Computed values

Q: What does r2SCAN+rVV10 give for C14H14AgClN4O6 in #15?
A: The C46 is 5.6 GPa.

Q: What does r2SCAN+rVV10 give for FrCuS3 in #15?
A: The ΔE(VB1–VB2) is 0.39 eV.

Q: What does r2SCAN+rVV10 shifted to the HSE06 gap give for Na3Bi in Fm-3m?
A: The direct optical absorption coefficient α at λ = 589 nm is 33 per μm and the ideal solar conversion efficiency of a 0.5 micron thick PV cell without phonon-assisted absorption is 0.9 %.

Task: estimate the r2SCAN meta-GGA result for Pd3CuZn2 in #65.
Answer: dNN(Pd–Cu) 2.59 Å and dNN(Pd–Zn) 2.60 Å

Task: estimate the r2SCAN meta-GGA result for CuHfTiS4 in Imma.
Answer: Cu 3d orbital occupancy per atom 9.7, band center ε_3d − EF of occupied Cu states -2.56 eV, Hf 5d orbital occupancy per atom 2.7, Ti 3d orbital occupancy per atom 2.7, band center ε_3d − EF of occupied Ti states -3.05 eV and S 3p orbital occupancy per atom 4.7

Task: estimate the r2SCAN+rVV10 result for P4O7S in P-1.
Answer: shear modulus of elasticity 7.5 GPa, E 18.6 GPa, Poisson's ratio 0.25, density 2.46 g cm⁻³, hydrostatic bulk modulus 11.5 GPa and universal elastic anisotropy index 1.5

Q: What does r2SCAN meta-GGA give for Mg3Rh2P2 in #57?
A: The calculated band gap is 0.00 eV.

Task: estimate the r2SCAN meta-GGA result for Ti4CuSi4 in #12.
Answer: Ti-3d N(EF) per eV per Ti atom 0.83, Cu-3d N(EF) per eV per Cu atom 0.12 and Si-3p N(EF) per eV per Si atom 0.083

Q: What does r2SCAN meta-GGA give for Y9Mg4Co in #194 (remark: metallic, and in good metals electrons carry most of the heat)?
A: The B/G is 1.77, the longitudinal wave speed cL is 4.44 km/s, the transverse elastic wave velocity vt is 2.52 km/s, the Debye sound velocity vD is 2.80 km/s, the T_Debye is 274 K and the glass limit of κ_lat is 0.57 W/m-K.

Q: What does r2SCAN meta-GGA give for La2Zn3Ga5 in #72?
A: The formation energy from the elements is -0.59 eV per atom.

Task: estimate the r2SCAN meta-GGA result for Rb2K2OsO4 in C2/m.
Answer: Rb 4p orbital occupancy per atom 5.9, band center ε_4p − E_VBM of occupied Rb states -11.62 eV, K 3p orbital occupancy per atom 5.9, band center ε_3p − E_VBM of occupied K states -14.34 eV, Os 5d orbital occupancy per atom 5.7 and band center ε_5d − E_VBM of occupied Os states -3.62 eV

Task: estimate the r2SCAN meta-GGA result for Pt8Si2B in #12.
Answer: unscreened plasma frequency 5.83 eV, square root of the mean-square Fermi velocity 7.65 ×10⁵ m/s, product of electrical resistivity ρ and carrier mean free path λ 11.7 ×10⁻¹⁶ Ω m², smallest intraband plasma frequency 5.79 eV, largest principal value of ωp 5.86 eV and resistivity scaling figure of merit ρλ for the best axis 11.5 ×10⁻¹⁶ Ω m²

Q: What does r2SCAN+rVV10 give for C10H16N6S in #2?
A: The dNN(H–N) is 1.03 Å, the dNN(C–H) is 1.08 Å, the dNN(C–N) is 1.33 Å and the dNN(C–S) is 1.70 Å.

Task: estimate the r2SCAN meta-GGA result for Ti5VGa3 in #193.
Answer: Ga quadrupolar coupling constant CQ (absolute value) 7.77 MHz and highest pure quadrupole resonance frequency of gallium 4.13 MHz

Q: What does r2SCAN meta-GGA give for Mg2Ni3In2 in #160?
A: The ρλ along the worst axis is 23.1 ×10⁻¹⁶ Ω m².

Task: estimate the r2SCAN meta-GGA result for ordered BaGa1.5Al0.5 in #69.
Answer: bare Drude plasma energy 2.72 eV, lowest bare plasma energy over all polarisations 1.53 eV, lowest-energy plasmon 1.94 eV, width of the transparent region above the plasmon frequency 0.00 eV, total solar absorptance of an opaque surface 53 % and luminous transmittance of a 10 nm thick film 48 %